DFT results

- gaseous FeF(CO)2, name: dicarbonylfluoroiron: ωB97M-V//ωB97X-D3(BJ) (remark: a ground state's spin is unsure) ground-state multiplicity 4
- gaseous TaO(OH)⁻, anion of: hydroxooxotantalum: ωB97M-V//ωB97X-D3(BJ) ground-state multiplicity 2
- gaseous HfEtCl2⁻, anion of: dichloro(ethyl)hafnium: ωB97M-V//ωB97X-D3(BJ) ground-state multiplicity 1
- gaseous P(O)H, name: hydridooxophosphorus: ωB97M-V//ωB97X-D3(BJ) ground-state multiplicity 1
- gaseous Mo(EtCp)2H⁻, anion of: bis(ethylcyclopentadienyl)hydridomolybdenum: ωB97M-V//ωB97X-D3(BJ) ground-state multiplicity 1
- gaseous Ir(hfac)(cod), cod: 1,5-cyclooctadiene, hfac: hexafluoroacetylacetonato: ωB97M-V//PBE0-D3(BJ) spin multiplicity of the ground state 1
- gaseous PHBr⁺, cation of: bromohydridophosphorus: ωB97M-V//ωB97X-D3(BJ) ground-state multiplicity 1
- gaseous PtCl3⁻, anion of: platinum trichloride: ωB97M-V//ωB97X-D3(BJ) ground-state multiplicity 1